Within r²SCAN, Na2BeH4 (Fddd) is found to have a magnetic moment of 0.00 μ_B/atom.

Within r²SCAN, RaOs2O6 (P6_3/mcm) (remark: the magnetic order is undecided) is found to have a magnetic moment of 0.00 μ_B/atom.

Ca2TlN (Cmcm) was studied in r2SCAN+rVV10, where its magnetic moment equals 0.00 μ_B/atom.

CaHgO2 (R-3m) was studied in r2SCANh, where its magnetic moment equals 0.00 μ_B/atom.

IrPTe (Pmn2_1) was studied in r2SCAN+D4, where its magnetic moment equals 0.00 μ_B/atom.

Cs2BaTe2 (C2/c) was studied in r²SCAN, where its magnetic moment equals 0.00 μ_B/atom.

Within r2SCAN+rVV10, LiMnGeF7 (P-3) is found to have a magnetic moment of 0.00 μ_B/atom.

Within r²SCAN, Sr3MnAsF5 (R3m) is found to have a magnetic moment of 0.00 μ_B/atom.

Within r2SCAN+U, YTiF6 (Immm) is found to have a magnetic moment of 0.12 μ_B/atom.

NaFe3O5 (P2_1) was studied in GGA-PBE, where its magnetic moment equals 0.00 μ_B/atom.

CuZnP2O7 (C2) was studied in r²SCAN, where its magnetic moment equals 0.00 μ_B/atom.

Mg2Cd3Pb4 (P4/nmm) was studied in r²SCAN, where its magnetic moment equals 0.00 μ_B/atom.

Within GGA-PBE, HfTaIr6 (P4/mmm) is found to have a magnetic moment of 0.00 μ_B/atom.

Within r²SCAN, Na3GdO3 (P-31m) is found to have a magnetic moment of 0.00 μ_B/atom.

Within r2SCAN+rVV10, RbCd4As3 (R-3m) is found to have a magnetic moment of 0.00 μ_B/atom.

orthorhombic LaFeO3 (Pnma) was studied in r²SCAN, where its magnetic moment equals 0.00 μ_B/atom. Measurements on it find a saturation moment per atom of 0.0088 μB (orthorhombic perovskite, single crystal, in a saturating field, weak ferromagnetic moment of canted antiferromagnet).

Within r2SCAN+rVV10, RbHgRhCl6 (Imma) is found to have a magnetic moment of 0.00 μ_B/atom.

Within r²SCAN, BaMn2Te3 (Cmcm) is found to have a magnetic moment of 0.00 μ_B/atom.

BaCS3 (Pnma) was studied in GGA-PBE, where its magnetic moment equals 0.00 μ_B/atom.

LiVN2 (Cc) was studied in r²SCAN, where its magnetic moment equals 0.00 μ_B/atom.

Within GGA-PBE, FeOBr (I212121) is found to have a magnetic moment of 0.00 μ_B/atom.

Cs3TlPb4 (Pmmn) was studied in r²SCAN, where its magnetic moment equals 0.00 μ_B/atom.

Within HSEsol, AgBr2 (R-3m) is found to have a magnetic moment of 0.00 μ_B/atom.

Co8Ni4P5 (I4/m) was studied in GGA-PBE, where its magnetic moment equals 0.00 μ_B/atom.